Calculated properties

formula  space group  case  method  remark  result  measured
brookite (TiO2)  -  +1.5% axial strain in the [100] direction  B3PW91  -  calculated Eg 4.0 eV  unstrained TiO2 (brookite, Pbca): band gap = 3.3 eV
Zn2AuTi  P4/mmm  -  GGA-PBEsol  -  mean density of states in a window of roughly ±0.2 eV centred on EF 0.953 states/eV per atom; ⟨vF⟩ 3.552 10⁵ m/s  -
zinc-blende CoN  -  -  rSCAN  -  mean density of states in a window of roughly ±0.2 eV centred on EF 0.724 states/eV per atom; ⟨vF⟩ 4.945 10⁵ m/s  -
MoTiS2Te2  P-6m2  lattice fixed to that of HfMoS2Te2  rev-vdW-DF2  doubtful: a control may not isolate what it is meant to, or may not be quite as described  bulk modulus 28 GPa  -
CdAlPTe  R3m  -  SevenNet-l3i5 (machine-learned potential)  -  C44 18.20 GPa; VRH Poisson's ratio 0.329; longitudinal wave velocity of the polycrystalline aggregate 4.258 km/s; polycrystalline transverse sound velocity 2.148 km/s; ΘD (elastic) 238.8 K  -
CrBaS2  P4/nmm  biaxially strained by +3% in the (001) plane  GGA-PBEsol  -  mean density of states in a window of roughly ±0.2 eV centred on EF 0.164 states/eV per atom; spin polarisation near the Fermi level 77.06 %; highest spin magnetic moment among all atomic sites 3.412 μ_B; magneto-crystalline anisotropy energy per atom (positive values indicate an easy axis) 0.048 meV atom⁻¹; uniaxial magnetocrystalline anisotropy constant Ku (positive for easy axis) 0.320 MJ/m³; orbital moment m_orb of the most strongly magnetic element -0.023 μ_B  -
V2MoBaO8  P-3m1  -  AM05  -  net magnetization 0.1 μB per atom  -
NiPt9Ta2  P4/mmm  -  vdW-DF-cx  doubtful: it includes the strain energy of another functional's geometry  ΔEf -0.5 eV/atom  -